Task: estimate the PET-OMAD-S (machine-learned potential) result for Ga6Al4As3NP6 (space group C2).
Answer: Hill-averaged shear modulus G_H 43.82 GPa, polycrystalline Young's modulus (Hill) 111.3 GPa, maximum zone-centre phonon frequency ω_max of the modelled cell 568.1 1/cm, mixing enthalpy with respect to I-4m2 Ga3Al2N2P3 and I-4m2 Ga3Al2As2P3 2.091 meV atom⁻¹, isotropic Poisson ratio (VRH) 0.270 and estimated Vickers hardness (empirical correlation) 6.617 GPa

Q: What does HSE give for the (010) face of Cs2CaClI3 (space group Immm) (12.1 Å film)?
A: The CBM depth below vacuum is 1.4 eV.

Task: estimate the DD-RSH-CAM result for Zn substituting for Ga (site 4 of 4) in Ga4SeS3 (space group P-6m2) (1 in 24).
Answer: calculated widest gap in the density of states around E_F 1.541 eV and calculated gap between the highest occupied and lowest unoccupied levels 0.000 eV

Task: estimate the r²SCAN result for the Bi_S defect in famatinite Cu3SbS4 (space group I-42m) (1 in 16).
Answer: DOS near E_F (about ±0.4 eV) 0.319 states/eV per atom

Task: estimate the r²SCAN result for the Ru_Pb defect in rocksalt lead selenide (1 in 16).
Answer: unit-cell edge length a 6.133 Å, avg. dopant–NN distance (6 neighbors) 2.663 Å and volumetric strain based on volume per atom -2.163 %

Q: What does HSE06+D3(BJ) give for a two-dimensional (2D) nanosheet of niobium disulfide (NbS2) (space group R3m) (2 layers)?
A: The calculated band gap is 0.0 eV.
Experimentally, bulk NbS2 (2H, P63/mmc) has a band gap of 0 eV (a metal, no gap).

Q: What does BLYP give for Na2Pb2S3 (space group C2/m)?
A: The directional harmonic mean hole mass ⟨1/m_h*⟩⁻¹ is 0.457 mₑ.

Task: estimate the WC result for a (110)-oriented slab of CaLaS2 (about 12 Å thick ({100} on the underlying cubic axes), with Pb for the outermost Ca).
Answer: WF 2.2 eV

Q: What does MACE-MPA-0+D3(BJ) (machine-learned potential) give for Bi3Sb5O4S8 (space group Imm2)?
A: The formation energy per atom is -0.8 eV atom⁻¹.

Q: What does GGA-PBEsol give for the (100) face of BiAs3Se6 (space group P2_1/m) (21.9 Å film)?
A: The surface energy per unit area is 0.3 J/m2.

Q: What does r2SCAN+SOC give for the Cd_Cu defect in B2 PdCu (1 in 16)?
A: The substitution energy is -0.6 eV.

Q: What does HSE03 give for the Va_Nb[0] defect (site 2 of 3) in Nb7Pt (space group R-3m) (32-atom cell)?
A: The DOS near E_F (about ±0.4 eV) is 0.741 states/eV per atom.

Task: estimate the rMS-RPBEl result for Sr2InGaO5 (space group Ima2) (remark: doubtful: it includes the strain energy of another functional's geometry).
Answer: formation energy per atom -2.1 eV atom⁻¹

Q: What does GGA-PBEsol give for Al substituting for Bi (site 1 of 2) in rhombohedral BaBiO3 (space group R-3) (1 in 8)?
A: The DOS near E_F (about ±0.4 eV) is 0.147 states/eV per atom.

Q: What does HSE give for the (100) face of RuIr5 (space group Cmmm) (3.8 Å film)?
A: The WF is 5.7 eV.

Q: What does HSE give for the Sn_V defect in α-zinc orthovanadate (1 in 4)?
A: The substitution energy is 6.5 eV.